First-principles data

[LAK on r2SCAN geometries] amorphous phase of InGaZnO₄ (3 K/ps quench), O atom (bonded to 1 In, 1 Ga and 2 Zn at 1.84 to 2.20 Å), defect-free, quenched sample 5 (remark: such values missed their lab check; a learned potential made the glass): C_Q(¹⁷O) = -1.99 MHz
[HSE06 on r2SCAN geometries] amorphous phase of In-Ga-Zn-O with 1:3:2 cation stoichiometry, O atom (bonded to 1 In and 2 Ga; 3.16 Å from the defect) at an O vacancy (charge +2; the missing O was bonded to 1 In, 1 Ga and 1 Zn; nearest metals In at 2.2 Å, Ga at 2.5 Å, Zn at 2.7 Å, Zn at 3.0 Å and Ga at 3.8 Å) (remark: such values missed their lab check; a learned potential made the glass; includes a lasting rearrangement of the glass): C_Q(¹⁷O) = 5.80 MHz
[HSE06 on r2SCAN geometries] amorphous phase of In-Ga-Zn-O with 2:1:1 cation stoichiometry, O atom (bonded to 2 In and 1 Ga; 3.41 Å from the defect) at interstitial H (charge -1; as a hydroxyl; nearest metals Zn at 2.3 Å, In at 2.6 Å, In at 2.7 Å, In at 3.0 Å and In at 3.0 Å) (remark: such values missed their lab check; a learned potential made the glass; it may ionize in a larger cell; metals trap two of the electrons, and in HSE06 such forms are almost never as stable as charge +1): C_Q(¹⁷O) = 5.54 MHz
[HSE06 on r2SCAN geometries] amorphous indium gallium oxide with an atomic In:Ga ratio of 1:1, O atom (bonded to 2 In and 1 Ga at 1.89 to 2.21 Å), defect-free, quenched sample 2 (remark: such values missed their lab check; a learned potential made the glass): C_Q(¹⁷O) = 3.05 MHz
[HSE06 on r2SCAN geometries] amorphous phase of In-Ga-Zn-O with 1:4:1 cation stoichiometry, O atom (bonded to 3 Ga at 1.81 to 1.94 Å), defect-free, quenched sample 1 (remark: such values missed their lab check; a learned potential made the glass): C_Q(¹⁷O) = 4.95 MHz